DFT results

At the LDA (VWN) level, Hf incorporated on the Ti sublattice (Hf<sub>Ti</sub>) in TiPtGa [P6<sub>3</sub>/mmc, no. 194] (1 in every 12 substituted) shows a density of states within about 0.4 eV of the Fermi energy of 0.677 states/eV per atom.
According to HSE06, a neutral missing Ag atom (v<sub>Ag</sub>) (site 3 of 3) in Pt<sub>2</sub>Ag<sub>3</sub> [P2/m, no. 10] (periodic cell with 30 atoms) has a density of states within about 0.4 eV of the Fermi energy of 0.344 states/eV per atom.
According to r2SCAN, Zr substituting for Y in Y4ScSe4 [I4/m] (1 in 16) has an energy of substitution of 1.38 eV.
According to MACE-MPA-0 (machine-learned potential), NbSn<sub>2</sub> (100) [I4/mcm, no. 140] (film thickness 10.3 Å) has an E<sub>surf</sub> of 1.22 J/m^2.
According to SCAN+rVV10, the (010) surface of MgCdZnSe3 [Imm2] (6.2 Å film) has an E<sub>vac</sub> − E<sub>VBM</sub> of 5.90 eV.
At the r2SCAN level, Mg substituting for Nb in D022 NbAl3 [I4/mmm] (1 in 9) shows a lattice parameter along the a axis of 3.854 Å, a unit cell dimension c of 8.574 Å, a mean distance between the dopant and its 12 nearest neighbours of 2.859 Å and a relative variation of the volume per atom of 0.989 %.
According to HSE03, In<sub>3</sub>Te<sub>4</sub> [R-3m, no. 166] has a density of states within about 0.4 eV of the Fermi energy of 0.204 states/eV per atom.
According to r2SCAN, a neutral Sn antisite on the Si site (Sn<sub>Si</sub>) (site 5 of 12) in Sn<sub>3</sub>GeSi<sub>12</sub> [Cm, no. 8] (periodic cell with 32 atoms) has an average displacement of first-nearest-neighbor atoms away from the defect site of 0.168 Å and a maximum host-atom displacement of 0.187 Å.